Computed values

At the r²SCAN level, Rb2KOCl [Cmcm] shows a volume of 29.0 Å³ per atom. According to r²SCAN+rVV10+SOC, a sheet of Bi₂GaSbTe₆ [Pm, No. 6] (1L) (remark: doubtful) has an electron affinity of 4.88 eV. According to HSE, Hf₂O₈SnZr [P-42m, No. 111] has a mean electron mass of 1.15 electron masses. According to r²SCAN+rVV10, P_N (next to 3 Ga and 1 In) in As₂Ga₃InN₂ [R3m, No. 160] (substitution level 1/8) (remark: doubtful) has a substitution energy of -1.16 eV. At the GGA-PBEsol level, Ag8Al3 [C2/m] shows an energy of formation of -0.10 eV per atom. According to GGA-PBEsol, CaIrMnO₄ [P2/m, No. 10] has an energy of formation of -1.63 eV per atom. At the GGA-PBEsol level, As_Ge in AlGeTa₄ [I422, No. 97] (substitution level 1/4) shows a density of states within about 0.4 eV of the Fermi level of 0.630 states/eV per atom. At the HSE level, Zn_Pt in AlCuPt₂ [P4/mmm, No. 123] (substitution level 1/16) shows a density of states within about 0.4 eV of the Fermi level of 0.168 states/eV per atom.